Computed values

Task: estimate the r²SCAN+rVV10//rev-vdW-DF2 result for the reaction 2 Ni(dmap)2(g) + 4 SiHCl3(g) → Ni2Si(s) + 4 CH3N(CH3)CH2C(CH3)O(g) + 3 SiCl4(g) + 4 H2(g) (dmap: 1-dimethylamino-2-propoxide) (remark: this method missed its lab check, putting depositions too far uphill).
Answer: electronic reaction energy 1.18 eV, reaction free energy with each gas at 1 bar (200 °C) -3.60 eV, reaction free energy with each gas at 1 bar (300 °C) -4.44 eV and reaction free energy with each gas at 1 bar (400 °C) -5.29 eV

Task: estimate the optB88-vdW//rev-vdW-DF2 result for the reaction Sc(acac)3(g) + SiH4(g) → ScSi(s) + 9/2 C2H2(g) + 6 CO(g) + 8 H2(g) (acac: acetylacetonate) (remark: this method missed its lab check, putting depositions too far uphill).
Answer: electronic reaction energy 24.47 eV, reaction free energy with each gas at 1 bar (200 °C) 10.95 eV, reaction free energy with each gas at 1 bar (300 °C) 8.58 eV and reaction free energy with each gas at 1 bar (400 °C) 6.20 eV

Task: estimate the optB88-vdW//rev-vdW-DF2 result for the reaction Zr(CH3)2Cp2(g) + 2 SiH4(g) → ZrSi2(s) + CpH(g) + 7/2 C2H4(g) + 2 H2(g) (remark: this method missed its lab check, putting depositions too far uphill).
Answer: electronic reaction energy 1.24 eV, reaction free energy with each gas at 1 bar (200 °C) -0.98 eV, reaction free energy with each gas at 1 bar (300 °C) -1.46 eV and reaction free energy with each gas at 1 bar (400 °C) -1.94 eV

Q: What does rev-vdW-DF2 give for the reaction 1/2 ZrSi2(s) + SiH2Cl2(g) → 2 Si(s) + 1/2 ZrCl4(g) + H2(g) (remark: this method missed its lab check, putting depositions too far uphill)?
A: The electronic reaction energy is -0.41 eV, the reaction free energy with each gas at 1 bar (200 °C) is -0.66 eV, the reaction free energy with each gas at 1 bar (300 °C) is -0.70 eV and the reaction free energy with each gas at 1 bar (400 °C) is -0.75 eV.

Task: estimate the rev-vdW-DF2 result for the reaction CoH(PF3)4(g) + Si2H6(g) → CoSi2(s) + 4 PF3(g) + 7/2 H2(g) (remark: this method missed its lab check, putting depositions too far uphill).
Answer: electronic reaction energy 0.19 eV, reaction free energy with each gas at 1 bar (200 °C) -3.71 eV, reaction free energy with each gas at 1 bar (300 °C) -4.44 eV and reaction free energy with each gas at 1 bar (400 °C) -5.16 eV

Task: estimate the optB88-vdW//rev-vdW-DF2 result for the reaction Ti(N(CH3)2)3Cp(g) + 2 SiH4(g) → TiSi2(s) + C2H4(g) + 3 HCN(g) + 6 CH4(g) (remark: this method missed its lab check, putting depositions too far uphill).
Answer: electronic reaction energy 0.87 eV, reaction free energy with each gas at 1 bar (200 °C) -4.09 eV, reaction free energy with each gas at 1 bar (300 °C) -5.10 eV and reaction free energy with each gas at 1 bar (400 °C) -6.10 eV

Q: What does rev-vdW-DF2 give for the reaction Ru(tmm)(CO)3(g) + Al(C2H5)3(g) → RuAl(s) + 5/2 CH3CCH(g) + 5/4 C2H4(g) + 3 CO(g) + 3 H2(g) (tmm: trimethylenemethane) (remark: this method missed its lab check, putting depositions too far uphill)?
A: The electronic reaction energy is 7.35 eV, the reaction free energy with each gas at 1 bar (200 °C) is 1.24 eV, the reaction free energy with each gas at 1 bar (300 °C) is 0.16 eV and the reaction free energy with each gas at 1 bar (400 °C) is -0.91 eV.

Q: What does rev-vdW-DF2 give for the reaction Pt(CH3)3Cp(g) + 8 H2O(g) → Pt(s) + 8 CO(g) + 15 H2(g) (remark: this method missed its lab check, putting depositions too far uphill)?
A: The electronic reaction energy is 12.67 eV, the reaction free energy with each gas at 1 bar (200 °C) is 1.14 eV, the reaction free energy with each gas at 1 bar (300 °C) is -0.62 eV and the reaction free energy with each gas at 1 bar (400 °C) is -2.41 eV.

Q: What does rev-vdW-DF2 give for the reaction ScSi(s) + SiH3N(CH3)2(g) → ScN(s) + 2 SiC(s) + 9/2 H2(g) (remark: not checked against measurements)?
A: The electronic reaction energy is -2.58 eV, the reaction free energy with each gas at 1 bar (200 °C) is -4.87 eV, the reaction free energy with each gas at 1 bar (300 °C) is -5.20 eV and the reaction free energy with each gas at 1 bar (400 °C) is -5.53 eV.

Task: estimate the optB88-vdW//rev-vdW-DF2 result for the reaction CoCp2(g) + 2 SiHCl3(g) + H2(g) → CoSi(s) + SiCl4(g) + 2 CpH(g) + 2 HCl(g) (remark: this method missed its lab check, putting depositions too far uphill).
Answer: electronic reaction energy 0.19 eV, reaction free energy with each gas at 1 bar (200 °C) -0.31 eV, reaction free energy with each gas at 1 bar (300 °C) -0.44 eV and reaction free energy with each gas at 1 bar (400 °C) -0.55 eV

Q: What does optB88-vdW//rev-vdW-DF2 give for the reaction WO2Cl2(g) + 3 CH3CH(CH3)OH(g) → W(s) + 3 CH3C(CH3)O(g) + 2 HCl(g) + 2 H2O(g) (remark: this method missed its lab check, putting depositions too far uphill)?
A: The electronic reaction energy is 3.22 eV, the reaction free energy with each gas at 1 bar (200 °C) is 0.62 eV, the reaction free energy with each gas at 1 bar (300 °C) is 0.15 eV and the reaction free energy with each gas at 1 bar (400 °C) is -0.32 eV.

Task: estimate the r²SCAN+rVV10//rev-vdW-DF2 result for the reaction Ir(MeCp)(cod)(g) + 51/10 N2H4(g) → Ir(s) + 51/5 HCN(g) + 7 H2(g) + 19/5 CH4(g) (cod: 1,5-cyclooctadiene) (remark: this method missed its lab check, putting depositions too far uphill).
Answer: electronic reaction energy 9.53 eV, reaction free energy with each gas at 1 bar (200 °C) -3.67 eV, reaction free energy with each gas at 1 bar (300 °C) -5.88 eV and reaction free energy with each gas at 1 bar (400 °C) -8.11 eV